BaBiO5N [Cm] / r²SCAN / mean Bader effective charge Q_B of Ba 1.66 e / mean Bader effective charge Q_B of Bi 1.83 e / mean Bader effective charge Q_B of N 0.89 e / mean Bader effective charge Q_B of O -0.88 e
Sc3ZrRu [C2/m] / r²SCAN / mean Bader effective charge Q_B of Sc 1.12 e / mean Bader effective charge Q_B of Zr -0.80 e / mean Bader effective charge Q_B of Ru -2.57 e
C10H13N5O4 [P2_1] / r2SCAN+rVV10 / mean Bader effective charge Q_B of C 0.66 e / mean Bader effective charge Q_B of H 0.20 e / mean Bader effective charge Q_B of O -1.22 e / mean Bader effective charge Q_B of N -0.86 e
GaSrTeO5 [C2/c] / r²SCAN / mean Bader effective charge Q_B of Sr 1.67 e / mean Bader effective charge Q_B of Ga 1.91 e / mean Bader effective charge Q_B of Te 2.90 e / mean Bader effective charge Q_B of O -1.30 e
SnScCuSeS2 [Cmcm] / r²SCAN / mean Bader effective charge Q_B of Cu 0.37 e / mean Bader effective charge Q_B of Sc 1.82 e / mean Bader effective charge Q_B of Sn 1.11 e / mean Bader effective charge Q_B of Se -1.03 e / mean Bader effective charge Q_B of S -1.14 e
potassium selenate [Fddd] / r²SCAN / mean Bader effective charge Q_B of K 0.88 e / mean Bader effective charge Q_B of Se 2.95 e / mean Bader effective charge Q_B of O -1.18 e
Ag2LiKI4 [I222] / r2SCAN+rVV10 / mean Bader effective charge Q_B of K 0.84 e / mean Bader effective charge Q_B of Li 0.89 e / mean Bader effective charge Q_B of Ag 0.32 e / mean Bader effective charge Q_B of I -0.59 e
IrPd5Te12 [C2/m] / r2SCAN+rVV10 / mean Bader effective charge Q_B of Pd -0.16 e / mean Bader effective charge Q_B of Ir -0.39 e / mean Bader effective charge Q_B of Te 0.10 e
Al3Ga7 [C2/m] / r²SCAN / mean Bader effective charge Q_B of Ga -0.28 e / mean Bader effective charge Q_B of Al 0.65 e
Sn2Na2KI7 [Imm2] / r2SCAN+rVV10 / mean Bader effective charge Q_B of K 0.89 e / mean Bader effective charge Q_B of Na 0.86 e / mean Bader effective charge Q_B of Sn 0.96 e / mean Bader effective charge Q_B of I -0.65 e
ruthenium ditelluride [Pa-3] / r²SCAN / mean Bader effective charge Q_B of Ru -0.05 e / mean Bader effective charge Q_B of Te 0.03 e
Fe5P6TeO24 [P1] / r2SCAN+U / mean Bader effective charge Q_B of Fe 1.88 e / mean Bader effective charge Q_B of P 3.89 e / mean Bader effective charge Q_B of Te 2.88 e / mean Bader effective charge Q_B of O -1.49 e
Cr4MoNb [F-43m] / r²SCAN / mean Bader effective charge Q_B of Nb 0.88 e / mean Bader effective charge Q_B of Mo -0.04 e / mean Bader effective charge Q_B of Cr -0.21 e
V2FeNi [P4/mmm] / r²SCAN / mean Bader effective charge Q_B of V 0.89 e / mean Bader effective charge Q_B of Fe -0.73 e / mean Bader effective charge Q_B of Ni -1.04 e
AuCuRhMg [Pmmm] / r²SCAN / mean Bader effective charge Q_B of Mg 1.62 e / mean Bader effective charge Q_B of Rh -0.73 e / mean Bader effective charge Q_B of Cu 0.04 e / mean Bader effective charge Q_B of Au -0.93 e
Nb16Li15O48 [R3] / r²SCAN / mean Bader effective charge Q_B of Li 0.91 e / mean Bader effective charge Q_B of Nb 2.88 e / mean Bader effective charge Q_B of O -1.24 e